CsPbI2Cl [P4/mmm]
functional: r²SCAN+rVV10
quadrupole coupling size (Cl): 18.9 MHz
highest NQR line (Cl): 9.47 MHz

Zn2AuMg4Ba [R-3m, No. 166]
functional: r²SCAN
quadrupole coupling size (Zn): 4.20 MHz
highest NQR line (Zn): 1.26 MHz

BeRu3U2 [R-3m, No. 166]
functional: r²SCAN
quadrupole coupling size (Be): 0.483 MHz
highest NQR line (Be): 0.241 MHz

LiGaGe-type lithium zinc antimonide
functional: r²SCAN
quadrupole coupling size (Zn): 2.40 MHz
highest NQR line (Zn): 0.720 MHz
field gradient Vzz (Sb): 2.51 ×10²¹ V/m²
field gradient's asymmetry (Sb): 0.00
quadrupole coupling size (Sb): 32.9 MHz
highest NQR line (Sb): 9.88 MHz

Ta3AsS3 [P63/m, No. 176]
functional: r²SCAN
quadrupole coupling size (As): 0.879 MHz
highest NQR line (As): 0.440 MHz
field gradient Vzz (S): -2.02 ×10²¹ V/m²
field gradient's asymmetry (S): 0.78
quadrupole coupling size (S): 3.39 MHz
highest NQR line (S): 1.86 MHz

MgBaSiS4 [P21/m, No. 11]
functional: r²SCAN
quadrupole coupling size (Mg): 5.99 MHz
highest NQR line (Mg): 1.66 MHz
field gradient Vzz (Si): -1.55 ×10²¹ V/m²
field gradient's asymmetry (Si): 0.82

VNbHf2Ge2 [Immm, No. 71]
functional: r²SCAN
quadrupole coupling size (Nb): 37.6 MHz
highest NQR line (Nb): 6.11 MHz
field gradient Vzz (V): -3.30 ×10²¹ V/m²
field gradient's asymmetry (V): 0.12
quadrupole coupling size (V): 4.15 MHz
highest NQR line (V): 0.889 MHz

CaIn2Bi5 [I4/mmm]
functional: r²SCAN+rVV10
quadrupole coupling size (In): 38.5 MHz
highest NQR line (In): 6.10 MHz

C4H9NOS2 [P-1, No. 2]
functional: r²SCAN+rVV10
quadrupole coupling size (N): 6.40 MHz
highest NQR line (N): 5.90 MHz

VTiSe4 [C2/m, No. 12]
functional: r²SCAN+rVV10
quadrupole coupling size (V): 3.84 MHz
highest NQR line (V): 0.810 MHz

C19H16ClNO3 [P21]
functional: r²SCAN+rVV10
quadrupole coupling size (Cl): 68.5 MHz
highest NQR line (Cl): 34.3 MHz

AgTiZr2N [P4/mmm, No. 123]
functional: r²SCAN
quadrupole coupling size (N): 0.482 MHz
highest NQR line (N): 0.371 MHz

KBiCrCl6 [C2/c]
functional: r²SCAN+U+rVV10
quadrupole coupling size (Bi): 118 MHz
highest NQR line (Bi): 19.6 MHz
field gradient Vzz (Cr): -7.59 ×10²¹ V/m²
field gradient's asymmetry (Cr): 0.03
quadrupole coupling size (Cr): 27.5 MHz
highest NQR line (Cr): 13.8 MHz

Rb2ZrAs2S6 [P-3]
functional: r²SCAN+rVV10
quadrupole coupling size (Zr): 3.37 MHz
highest NQR line (Zr): 1.01 MHz
field gradient Vzz (As): -18.2 ×10²¹ V/m²
field gradient's asymmetry (As): 0.00
quadrupole coupling size (As): 137 MHz
highest NQR line (As): 68.4 MHz

Ba3EuI8 [I4/mmm]
functional: r²SCAN+rVV10
quadrupole coupling size (I): 56.3 MHz
highest NQR line (I): 16.8 MHz

InCdY [P63mc, No. 186]
functional: r²SCAN
quadrupole coupling size (In): 107 MHz
highest NQR line (In): 17.8 MHz